According to DFT-PBEsol, Sb at a substitutional site in 2H-metallic silver (Sb doping level: 2.08%) has a N(E) within ~0.4 eV of E_F of 0.272 states/eV per atom.

At the DFT-PBEsol level, a neutral missing F atom in a sheet of Ti2CF2 (supercell of 45 atoms) shows a N(E) within ~0.4 eV of E_F of 0.358 states/eV per atom.

According to HISS, Si replacing Al in AlTa2TiC2 [No. 194] (site fraction 1/8) has a N(E) within ~0.4 eV of E_F of 0.225 states/eV per atom.

According to DFT-HSE06, barium ferroniobate (Ba2FeNbO6) [No. 123] (remark: not the ground state) has a N(E) within ~0.4 eV of E_F of 0.012 states/eV per atom and a largest on-site spin moment of 4.180 μ_B.

At the HISS level, Cr replacing Ti (3-fold site) in ε-titanium(II) oxide (site fraction 1/18) shows a N(E) within ~0.4 eV of E_F of 0.052 states/eV per atom, a spin polarization near E_F of 7.99 % and a total spin magnetic moment of the cell of 2.005 μ_B.

At the DFT-HSE06 level, a neutral Mg-on-Rh antisite in MgRhCo2C [P4/mmm] (30-atom cell) (remark: doubtful: the run may have ended in a false, metastable or unconverged electronic or spin state) shows a N(E) within ~0.4 eV of E_F of 0.236 states/eV per atom, a spin polarization near E_F of 5.77 %, a total spin magnetic moment of the cell of 16.51 μ_B and a largest on-site spin moment of 1.677 μ_B.

At the r2SCAN+SOC level, Si replacing Al in AlCa2O4 [No. 139] (site fraction 1/5) shows a N(E) within ~0.4 eV of E_F of 0.650 states/eV per atom.

At the DFT-r2SCAN level, rutile vanadium(IV) oxide [No. 136] shows a N(E) within ~0.4 eV of E_F of 0.445 states/eV per atom, a spin polarization near E_F of 99.24 % and a largest on-site spin moment of 1.085 μ_B.

According to DFT-PBEsol, Zr2Hf2MgSr3Sb8 [No. 12] (remark: doubtful) has a N(E) within ~0.4 eV of E_F of 0.300 states/eV per atom.

At the WC level, neutral interstitial B in SnAlCu14 [No. 38] (supercell of 48 atoms) shows a N(E) within ~0.4 eV of E_F of 0.287 states/eV per atom.

At the N12 level, Pt8CaSrB2 [No. 162] shows a N(E) within ~0.4 eV of E_F of 0.511 states/eV per atom.

At the DFT-PBEsol level, AgTaHf [No. 129] shows a N(E) within ~0.4 eV of E_F of 0.794 states/eV per atom.

At the OFR2 level, a neutral Ta-on-Ir antisite defect in Ir2TaMg [No. 123] (supercell of 32 atoms) shows a N(E) within ~0.4 eV of E_F of 0.587 states/eV per atom.

At the r2SCAN+D3(BJ)-ATM level, As replacing S in YbCsS2 [No. 194] (site fraction 1/16) shows a N(E) within ~0.4 eV of E_F of 2.540 states/eV per atom.

At the r2SCAN+SOC level, theta-TaN [P-6m2] shows a N(E) within ~0.4 eV of E_F of 0.034 states/eV per atom.

According to DFT-HSE06, Ni3PdCa2As4 [No. 115] has a N(E) within ~0.4 eV of E_F of 0.414 states/eV per atom.

At the DFT-PBEsol level, a neutral Ti-on-Au antisite defect in AuPtTi6 [No. 200] (supercell of 32 atoms) shows a N(E) within ~0.4 eV of E_F of 1.276 states/eV per atom.

At the HSE03 level, Hg replacing Au (site 1 of 2) in AgAu3La2 [No. 69] (site fraction 1/18) shows a N(E) within ~0.4 eV of E_F of 0.652 states/eV per atom.

At the MS-B86bl level, a neutral missing Sc atom (next to 6 Al, 2 Ir and 6 Sc) in Al3IrSc4 [No. 47] (supercell of 32 atoms) shows a N(E) within ~0.4 eV of E_F of 0.438 states/eV per atom.

According to GAM, Ti2Ni2Ag [P4/mbm] has a N(E) within ~0.4 eV of E_F of 1.057 states/eV per atom.

At the DFT-HSE06 level, Al3Ga5N6As2 [No. 156] shows a N(E) within ~0.4 eV of E_F of 0.073 states/eV per atom.

At the DFT (LDA) level, Ag substituting for Pt (next to 4 Mg and 8 Pt) in MgPt3 [Cmmm] (8.33% Ag) shows a N(E) within ~0.4 eV of E_F of 0.590 states/eV per atom.

At the DFT-HSE06 level, Sc replacing Hf in Ir2Hf2Ca [No. 139] (site fraction 1/10) shows a N(E) within ~0.4 eV of E_F of 0.490 states/eV per atom.

At the DFT-HSE06 level, a neutral Cu-on-Ag antisite defect in Cu6AgIr [No. 123] (supercell of 32 atoms) shows a N(E) within ~0.4 eV of E_F of 0.311 states/eV per atom.

At the AM05 level, Sc2Ni2GaSi [C2/m] shows a N(E) within ~0.4 eV of E_F of 0.752 states/eV per atom.

At the DFT-HSE06 level, Mo4As3P [No. 6] (remark: doubtful: the average over energy may be far from the value at the Fermi level itself, and can even change the other way) shows a N(E) within ~0.4 eV of E_F of 0.431 states/eV per atom.

At the DFT-r2SCAN level, Co7Hf4Si6 [No. 229] shows a N(E) within ~0.4 eV of E_F of 0.487 states/eV per atom.

According to rVV10, Zr replacing Ta (site 1 of 2) in Ta2MnS4Se2 [No. 156] (site fraction 1/8) (remark: not the ground state) has a N(E) within ~0.4 eV of E_F of 0.612 states/eV per atom, a spin polarization near E_F of -6.06 %, a total spin magnetic moment of the cell of 10.62 μ_B and a largest on-site spin moment of 2.619 μ_B.

According to DFT (LDA), P replacing Te in Cu3TiTe3Se [No. 160] (site fraction 1/12) has a N(E) within ~0.4 eV of E_F of 0.637 states/eV per atom.

According to HISS, LaNbSi3 [P63/mmc] has a N(E) within ~0.4 eV of E_F of 0.312 states/eV per atom.

At the DFT-r2SCAN level, SnIn7Rh2Ca2 [No. 8] (distant pair) shows a N(E) within ~0.4 eV of E_F of 0.247 states/eV per atom.

At the DFT (LDA) level, P replacing S in ZnY6Te3S2 [No. 12] (site fraction 1/6) shows a N(E) within ~0.4 eV of E_F of 0.443 states/eV per atom.